PbSn2HgTe4 (space group Pmmm) by hybrid DFT (HSE06) (remark: doubtful) -> density of electronic states g(E) within roughly 0.4 eV on either side of the Fermi level 0.151 states/eV per atom
SrLa3Au4 (space group P4/mmm) by AM05 -> density of electronic states g(E) within roughly 0.4 eV on either side of the Fermi level 0.810 states/eV per atom
cubic dititanium carbide, Ge replacing Ti (GeTi), site fraction 1/32 by DFT (PBEsol) -> density of electronic states g(E) within roughly 0.4 eV on either side of the Fermi level 0.542 states/eV per atom
arsenic monosulfide (AsS) (space group C2/m), neutral S antisite on the As site (SAs), simulation box of 36 atoms by r2SCAN+D3(BJ) (remark: doubtful: it relaxed to a cell whose proportions differ from the given one's by over 8%) -> density of electronic states g(E) within roughly 0.4 eV on either side of the Fermi level 0.070 states/eV per atom
Y4Pd3Ge (space group Pmm2), neutral Ge-site vacancy (VGe), simulation box of 32 atoms by MVS -> density of electronic states g(E) within roughly 0.4 eV on either side of the Fermi level 0.654 states/eV per atom
NiHg4 (space group Im-3m), neutral N interstitial (N_i), simulation box of 25 atoms by HISS -> density of electronic states g(E) within roughly 0.4 eV on either side of the Fermi level 0.244 states/eV per atom
TiTa5C3 (space group R3), Nb replacing Ta (NbTa) (site 2 of 3), site fraction 1/20 by DFT (r2SCAN) -> density of electronic states g(E) within roughly 0.4 eV on either side of the Fermi level 0.433 states/eV per atom
Zr3Se2Te4 (space group P-3m1), Bi replacing Zr (BiZr) (next to 6 Te), site fraction 1/12 by HSE06+D3(BJ) -> density of electronic states g(E) within roughly 0.4 eV on either side of the Fermi level 0.208 states/eV per atom
Pt7In3 (space group P-1), Au replacing Pt (AuPt) (site 1 of 4), site fraction 1/21 by DFT (r2SCAN) -> density of electronic states g(E) within roughly 0.4 eV on either side of the Fermi level 0.467 states/eV per atom
Hf3Co2Si2Ge (space group Cmc2_1) by hybrid DFT (HSE06) -> density of electronic states g(E) within roughly 0.4 eV on either side of the Fermi level 0.467 states/eV per atom, E_mix (ref. Hf3Co2Si3 and Hf3Co2Ge3, both Cmcm) 27.83 meV/atom
VCo3 (space group Pm-3m), Nb substituting for Co, 16.7% Nb by DFT (PBEsol) -> density of electronic states g(E) within roughly 0.4 eV on either side of the Fermi level 1.014 states/eV per atom
BaSr2Mg (space group C2/m), Ag replacing Mg (AgMg), site fraction 1/8 by hybrid DFT (HSE06) -> density of electronic states g(E) within roughly 0.4 eV on either side of the Fermi level 0.920 states/eV per atom
V5Cr (space group P6_3/mmc), neutral vanadium-site vacancy (v_V) (12-fold site), simulation box of 36 atoms by BEEF-vdW -> density of electronic states g(E) within roughly 0.4 eV on either side of the Fermi level 0.944 states/eV per atom
Ta4AuC2P (space group P-6m2), neutral Au-site vacancy (VAu), simulation box of 32 atoms by DFT (r2SCAN) -> density of electronic states g(E) within roughly 0.4 eV on either side of the Fermi level 0.379 states/eV per atom
LaNi2In (space group P6_3/mmc), Ba replacing La (BaLa), site fraction 1/8 by HSE12 -> density of electronic states g(E) within roughly 0.4 eV on either side of the Fermi level 0.505 states/eV per atom
Au2Ag (space group I4_1/amd), neutral Au-site vacancy (VAu) (next to 4 Ag and 8 Au), simulation box of 24 atoms by optB88-vdW -> density of electronic states g(E) within roughly 0.4 eV on either side of the Fermi level 0.312 states/eV per atom